beta-MgMoO4 by G0W0@r2SCAN => theoretical direct–fundamental quasiparticle gap difference (G₀W₀, electron–hole interaction neglected) 0.04 eV
trigonal NiCuSb2 (P-3m1) by r2SCAN meta-GGA => net magnetization 0.00 μB per atom
monoclinic Ba2ZnTeO6 (C2/m), (010) face by r2SCAN meta-GGA => surface energy per unit area 0.94 J/m2
GeS2 (Fdd2), temperature: 300 by DFT (PBEsol) => κL in the highest-conductivity direction (BTE, PBEsol, 300 K) 0.66 W/m·K, average lattice thermal conductivity of the isotopically pure crystal at room temperature (BTE, PBEsol) 0.56 W/m·K, relative contribution of four-phonon processes to the scattering of heat-carrying modes at room temperature, from the Boltzmann transport equation with the PBEsol functional 45.0 %, mean free path at which the normalised cumulative κph reaches 0.5 at room temperature in PBEsol BTE calculations 3.7 nm, a-axis lattice thermal conductivity at room temperature (BTE, PBEsol) 0.66 W/m·K, b-axis lattice thermal conductivity κ_lat at room temperature (PBEsol, phonon BTE) 0.61 W/m·K
InGaO3 II by r2SCAN meta-GGA => lattice thermal conductivity κa at room temperature from r2SCAN BTE calculations 23.91 W/m·K, BTE-calculated b-direction phonon thermal conductivity κph at room temperature in r2SCAN 23.91 W/m·K, lattice thermal conductivity along [001] at room temperature obtained by solving the BTE with r2SCAN force constants 22.00 W/m·K, phonon mean free path at 50% cumulative lattice thermal conductivity at room temperature (BTE, r2SCAN) 106.9 nm, average lattice thermal conductivity κL at room temperature without isotope scattering (Boltzmann transport equation, r2SCAN) 23.38 W/m·K, relative weight of four-phonon processes in the scattering of heat-conducting phonons at room temperature (r2SCAN Boltzmann transport) 3.8 %
cubic Nb3Mo5 (Im-3m) by r2SCAN meta-GGA => cell volume per atom 16.4 Å³ per atom
cubic Sc3Al5O12 (Ia-3d) by r2SCANh => theoretical Eg^dir 5.53 eV, calculated density 3.89 g cm⁻³, energy above the lowest-energy combination of other phases 28 meV per atom
orthorhombic DyTaN2 (Pnma), (112) face by r2SCAN meta-GGA => surface energy per unit area 1.74 J/m2
MgHg2O3 (Cmc21) by r2SCAN meta-GGA => calculated density 8.51 g cm⁻³, energy above the lowest-energy combination of other phases 156 meV per atom, E_coh per atom 2.95 eV/atom, N(EF) 0.00 per eV per atom
orthorhombic WMo2MnB4 (Amm2) by phonons alone in PBEsol, with the spins held in order, at 300 K => phonon-limited electron MFP at room temperature 5.5 nm, ρph(300 K) 24.53 μΩ·cm
hexagonal MnAl2Si (P63/mmc), (10-10) face by r2SCAN meta-GGA => workfunction 4.53 eV
rhombohedral Y4As3 (R-3m) by r2SCAN, from the Fermi surface => mean intraband plasma frequency at the r2SCAN level 2.22 eV
tetragonal Sc11Ge10 (I4/mmm) by r2SCAN meta-GGA => calculated density 5.02 g cm⁻³, energy above the lowest-energy combination of other phases 17 meV per atom, E_coh per atom 4.85 eV/atom, N(EF) 0.51 per eV per atom
triclinic Mg2B2O5 by Boltzmann equation in the hybrid HSE06 => wave-like tunneling fraction of κL at room temperature from the Boltzmann transport equation with HSE06 6.04 %, max-to-min anisotropy ratio of the phonon thermal conductivity at room temperature from HSE06 BTE calculations 1.49, HSE06 lattice thermal conductivity along the least conductive direction at room temperature 7.45 W/m·K, phonon ⟨Γ/ω⟩ at room temperature (HSE06, BTE) 1.49 %, direction-averaged lattice thermal conductivity κ_lat at room temperature from the HSE06 phonon BTE 9.47 W/m·K
La2NiOsO6 (P21/c) by r2SCAN meta-GGA => compression modulus 170 GPa
γ-LiBO2 by r2SCAN meta-GGA => calculated density 2.89 g cm⁻³, energy above the lowest-energy combination of other phases -17 meV per atom, E_coh per atom 5.89 eV/atom [experiment: LiBO2 (P21/c): density = 2.223 g/cm³ (298 K)]